Y₄ScNi₂Bi intermetallic (No. 140); DFT (PBE); calculated bandgap energy: 0.0 eV
δ-lithium aluminate; hybrid DFT (HSE06); magnetic moment: 0.0 μ_B/atom
Y₃AsTe₂Cl₂ (No. 65); DFT (r2SCAN); mean atomic volume: 31 Å³ per atom
Ca₆MgHg₂ intermetallic (No. 189); DFT (r2SCAN); enthalpy of formation: -0.3 eV atom⁻¹
NaSr3BiO6 (R-3c); DFT (r2SCAN); −ΔE_rxn for CO₂ uptake: 2.13 eV per molecule; first-step gravimetric CO₂ capacity: 14.9 %
SrGeTeO₆ (No. 149); mBJ; calculated minimum direct gap minus fundamental gap with the modified Becke–Johnson potential: 0.18 eV
MgV2O6 (C222); r2SCAN+U; magnetic moment: 0.0 μ_B/atom
RbFeCl3 (Cmmm); r2SCAN+U+rVV10; enthalpy of formation: -1.7 eV atom⁻¹
calcium gallium phosphide Ca₃GaP₃ (No. 62); hybrid DFT (HSE06); calculated minimum direct band gap: 1.27 eV
spinel copper cobalt sulfide; DFT (PBE); density: 4.83 g cm⁻³; energy relative to competing phases: -49 meV atom⁻¹; atomisation energy per atom: 4.12 eV atom⁻¹; total density of states (TDOS) at EF: 0.70 per eV per atom; vs measured: density = 4.85 g/cm³ (carrollite, mineral, given as specific gravity)
Ti2CuH2 (I4/mmm); r2SCAN+D3; enthalpy of formation: -0.3 eV atom⁻¹
Li5NCl2 (R-3m); r2SCANh; mean atomic volume: 13 Å³ per atom
Mg₂TiO₃(TeO₃) (No. 147), compare: mixture; RPBE; V0 (RPBE): 15.75 Å³ per atom; E_form (GGA-RPBE): -2.178 eV atom⁻¹
manganese hafnium oxide MnHfO₃ (No. 148); DFT (r2SCAN); mean atomic volume: 12 Å³ per atom
cesium copper vanadium fluoride CsCuVF₆ (No. 15); a study of an altermagnet's splitting in HSE06 (with r2SCAN+U's k-mesh correction); average altermagnetic splitting ⟨ΔE⟩ from HSE06: 0.010 eV
α-strontium phosphate (No. 166); r2SCAN+rVV10; magnetic moment: 0.0 μ_B/atom
Fr₂LiIr(CN)₆ (No. 225); r2SCAN+rVV10; mean atomic volume: 19 Å³ per atom
SrGeRuO₅ (No. 15); DFT (r2SCAN); largest site-resolved magnetic moment: 0.83 μ_B; μ_0M_s: 0.00 T; min(E_non-FM) − EFM: -165 meV per magnetic atom
lithium iron cobalt germanide LiFeCoGe (No. 216); DFT (r2SCAN); largest site-resolved magnetic moment: 2.99 μ_B; μ_0M_s: 1.00 T; magnitude of the spin polarisation of the Fermi-level density of states: 100 %; min(E_non-FM) − EFM: 130.3 meV per magnetic atom
potassium palladium telluride KPd₃Te₃ (No. 71); r2SCAN+rVV10; enthalpy of formation: -0.4 eV atom⁻¹
V2CoH6 (Immm); DFT (r2SCAN); bulk modulus K: 121 GPa
NaMn2TlAs2 (P4/nmm); DFT (r2SCAN); magnetic moment: 0.0 μ_B/atom
sodium manganese hydride NaMnH₃ (No. 12); DFT (r2SCAN); density: 2.57 g cm⁻³; energy relative to competing phases: 27 meV atom⁻¹; atomisation energy per atom: 2.41 eV atom⁻¹
sodium lithium dysprosium iodide NaLi₂DyI₆ (No. 5); r2SCAN+rVV10 (remark: 4f moments left out); magnetic moment: 0.0 μ_B/atom